First-principles data

strontium digallide (SrGa2) in P6/mmm, No. 191 | RPBE | unit-cell parameter a: 4.420 Å | unit-cell edge length c: 4.864 Å; vs experiment: a = 4.345 Å (AlB2 type)
Ti(NMe2)4 adsorbed on Si(100)-(2×1), with one F on each dimer atom, coverage 0.85 per nm², reacted: split into TiC6H18N3F (with F from the surface, unbound) and C2H6N (on Si), 1 Ti-N bond opened | RPBE-D3//r2SCAN+rVV10 (remark: not checked against measurements; other products may be lower) | reactive chemisorption energy, gas-phase reference (negative = exothermic): -1.43 eV
aqueous-phase oxidation of the germanium–silicon bond in Ge(SiH3)(OH)2-SiH3 (a model cluster for SiGe) using H2O2 as the oxidant along with HCl, microsolvated by 3 additional waters, 1 M etchant with its components preassociated, oxidation via a stepwise route | LC-ωPBE-D3(BJ)/SMD//B3LYP-D4 (remark: this method missed its lab check) | ΔG(separated reactants → reactant complex) at 25 °C: -0.4 kJ/mol | Gibbs energy of the first transition state relative to the separated reactants (Si-O forms, Ge-Si breaks and 2 H transfers, 25 °C): 93.5 kJ/mol | Gibbs free energy of the intermediate (bond cleaved, nothing in its place) relative to the separated reactants at 25 °C: 32.1 kJ/mol | Gibbs energy of the second transition state relative to the separated reactants (Ge-O forms, O-O breaks and 2 H transfers, 25 °C): 112.2 kJ/mol | Gibbs energy ΔG of the post-reactive complex relative to the reactants at infinite separation (25 °C): -440.9 kJ/mol
gaseous Fe(C4H6), name: (butadiene)iron | ωB97M-V//ωB97X-D3(BJ) (remark: spin-contaminated) | change in cation energy upon geometry optimization from the neutral structure: -0.51 eV